DFT results

When a single Ru adatom on the Mo_0.75Sn_0.25 top layer of Mo(110) is calculated with r²SCAN+rVV10 (remark: the added element's arrangement is assumed), the d_min(adatom–Mo) at the lowest-energy adsorption site is 2.41 Å, the adatom height at the lowest-energy site, relative to the outermost atom of the clean surface is 1.19 Å, the net Bader charge at the lowest-energy adsorption site is -0.56 e and the abs(μ_spin) on the adatom (Hirshfeld, lowest site) is 0.49 μB.

When the transition state in the aqueous cleavage of the Si-O bond of Si(OH)2F-OSiH3 (a cluster model of SiO2) by HCl (3 further explicit waters, etchant at 1 mol/L, its parts already together, direct path with no adduct; at this point: Si-Cl forms, Si-O breaks and 2 H transfers) is calculated with ωB97M-V/SMD//B3LYP-D4, the Wiberg bond index of the Si–O bond to the leaving group is 0.19, the intrinsic atomic orbital (IAO) charge on the Si center is 1.81 e, the net atomic charge of the leaving O from IAO population analysis is -0.88 e and the Wiberg bond order of the Si–Cl bond being formed is 0.79.

When LiPdH (space group P4/mmm, tetragonal) (r2SCAN structure) is calculated with r²SCAN + spin-orbit coupling, the Sharvin conductance per unit area through the (001) plane is 0.471 ×10¹⁵ S/m², the Sharvin conductance per unit area through the (100) plane is 0.537 ×10¹⁵ S/m², the Sharvin conductance per unit area through the (110) plane is 0.455 ×10¹⁵ S/m², the Sharvin conductance per unit area through the (101) plane is 0.532 ×10¹⁵ S/m² and the Sharvin conductance per unit area through the (111) plane is 0.485 ×10¹⁵ S/m².

We ran PBE0-D3(BJ)//ωB97X-D3(BJ) on the gas-phase dissociative ionization e⁻ + Mo(EtCp)2H2 → Mo(EtCp)2H⁺ + H + 2 e⁻ (remark: not checked against measurements; a ground state's spin is unsure) and found that its thermochemical onset at 0 K is 8.45 eV.

When the reaction Si-N + NH3 → Si-NH2 + H-N of one molecule with one Si-N bond in amorphous SiBCN with 8% H (modelled as Si28B24N54C8H10) (at one 1.71 Å bond picked for a low transition state, with the attacked Si bonded to 2 N and 1 C, and the leaving N to 3 Si at angles of 112° and 114° to the bond, before the molecule comes) is calculated with r²SCAN+rVV10 (remark: the glass is a bond-switching model), the Bader charge on the attacked Si atom is 2.78 e and the partial charge (Bader) on the leaving N is -2.30 e.

When an O atom (bonded to 1 In, 1 Ga and 1 Zn; 3.30 Å from the defect) at an O vacancy (charge +2; the missing O was bonded to 2 In and 1 Zn; nearest metals Zn at 2.1 Å, In at 2.2 Å, In at 2.4 Å, Ga at 3.1 Å and Ga at 3.4 Å) in amorphous InGaZnO4 is calculated with HSE06 on r²SCAN geometries (remark: such values missed their lab check; a learned potential made the glass), the ¹⁷O C_Q is 6.35 MHz.

We ran r²SCAN+rVV10 on TiO2:La (rutile, 2 La_Ti + 1 V_O in 8 f.u.) (lowest arrangement found, (101) film clamped to the lattice of MoO2, space group P1, the ideal rutile cell's axes) (remark: not checked against measurements; the rutile cell is probably only metastable; the rutile cell is partly reconstructed; for one orientation of the dopants) and found that its lattice constant a is 4.931 Å, its lattice parameter b is 4.862 Å, its length of lattice vector c is 3.180 Å, its V/f.u. is 36.92 Å3 and its largest departure of a unit-cell angle from 90° is 11.8 degrees.

When MeSO3H adsorbed on hydroxylated α-Al2O3(0001), with 15.3 bridging OH per nm² (coverage 0.73 per nm², intact) is calculated with r²SCAN+rVV10 (remark: at best metastable, as a reacted form is lower in r2SCAN+rVV10), the adsorption-induced deformation energy of the surface is 0.10 eV, the E(adsorbate in adsorbed geometry) − E(relaxed free adsorbate) is 0.02 eV, the interaction energy of adsorbate and substrate frozen in their adsorbed geometries is -0.79 eV and the nonlocal vdW term of the adsorption energy is -0.27 eV.